[SCAN] HfMoN4Ti2 (No. 156) (remark: doubtful: it includes the strain energy of another functional's geometry): ΔE_f = -1.4 eV per atom
[DFT (PBEsol)] B2 RuTi (No. 221): density of states N(E) averaged over approximately E_F ± 0.2 eV = 0.269 states/eV per atom, ⟨v_F⟩ = 6.657 10⁵ m/s
[r2SCAN meta-GGA] YLuAl2O6 (P-3m1): electron effective mass m* = 0.40 m_0
[PBE0@PBE] ordered Sn0.2Si0.8C (No. 82): computed minimum direct band gap = 3.631 eV
[r2SCAN meta-GGA] marcasite-type nickel diantimonide, +1.6% biaxial strain in the (010) plane, other dimensions held: lowest zone-center optical phonon frequency (negative if imaginary) = 84.69 1/cm
[r2SCAN meta-GGA] ordered Mg0.5Zn0.5Sc2O4 (No. 216), +2.4% uniaxial strain along [001]: harmonic mean of the directional hole effective masses = 1.204 m_0, strain energy = 3.425 meV per atom, longitudinal stress in uniaxial tension (+) or compression (−) = 4.063 GPa
[DFT (PBEsol)] SnSiO4 (P2), +2% uniaxial strain along [010], other dimensions held: harmonic mean of the directional hole effective masses = 4.729 m_0, strain energy = 0.325 meV per atom, longitudinal stress in uniaxial tension (+) or compression (−) = 0.826 GPa
[DFT (PBE)] Ba2Ge2O5S (No. 25): density of states N(E) averaged over approximately E_F ± 0.2 eV = 0.166 states/eV per atom